Cd3Te2S (space group P3m1, trigonal), (11-20) surface plane / r2SCAN+rVV10 / surface energy 0.3 J m-2
Sc2GaS4 (space group R-3m, rhombohedral), (01-18) surface plane / DFT-r2SCAN (remark: may be polar) / surface energy 0.4 J m-2
Sc4As3Te (space group P63/mmc, hexagonal), (0001) surface plane / DFT-r2SCAN / surface energy 1.0 J m-2
CuNi5S4 (space group C2, monoclinic), (31-1) surface plane, nonmagnetic calculation / DFT-PBEsol / surface energy 0.9 J m-2
TaMo (space group Cmmm, orthorhombic), (151) surface plane / DFT-r2SCAN / surface energy 3.2 J m-2
CoCrO3 (space group R-3, rhombohedral), (01-12) surface plane / DFT-r2SCAN / surface energy 1.6 J m-2
Y7ZrW4N16 (space group Pm), (121) surface / DFT-r2SCAN / surface energy 1.3 J m-2
LiMgMn2GeAs (space group P4/nmm, tetragonal), (001) surface plane / DFT-r2SCAN / surface energy 0.5 J m-2
Bi3Rh3O11 (space group Pn-3, cubic), (100) surface plane / DFT-PBEsol / surface energy 1.0 J m-2
Hf3TaC2N2 (space group R-3m, rhombohedral), (01-18) surface plane / DFT-r2SCAN / surface energy 1.8 J m-2
CrB-type TaB, (041) surface plane / DFT-r2SCAN / surface energy 3.6 J m-2
CoNiB (space group Fmmm, orthorhombic), (131) surface plane / DFT-r2SCAN / surface energy 2.5 J m-2
ScMnCo4Al2 (space group R-3m, rhombohedral), (0001) surface plane / DFT-r2SCAN / surface energy 2.0 J m-2
Cu3GeS4 (space group P-43m, cubic), (110) surface plane / r2SCAN+rVV10 / surface energy 0.7 J m-2
ordered Mg0.8Hg0.2S (space group R3m, rhombohedral), (11-26) surface plane / DFT-r2SCAN (remark: may be polar) / surface energy 0.8 J m-2
LaSbO4 (space group P21/c, monoclinic), (001) surface plane / DFT-r2SCAN / surface energy 1.2 J m-2
Tl3BiO3 (space group P213), (110) surface / DFT-r2SCAN / surface energy 0.1 J m-2
PrNi5P2 (space group Immm, orthorhombic), (110) surface plane, nonmagnetic calculation / DFT-r2SCAN / surface energy 1.5 J m-2
Mo2B (space group I4/m), (112) surface / DFT-r2SCAN / surface energy 3.3 J m-2
Sc2MgIr2Sb2 (space group P-4m2, tetragonal), (001) surface plane / DFT-r2SCAN (remark: may be polar) / surface energy 1.1 J m-2
Zn3Al3N5 (space group R3m, rhombohedral), (01-12) surface plane / DFT-r2SCAN (remark: may be polar) / surface energy 1.9 J m-2
Bi2CuI7 (space group P1), (101) surface / r2SCAN+rVV10 / surface energy 0.2 J m-2
GeO2 (space group I4/m), (110) surface / DFT-r2SCAN / surface energy 0.7 J m-2
Na4CaBi2 (space group R-3m, rhombohedral), (0001) surface plane / r2SCAN+rVV10 / surface energy 0.3 J m-2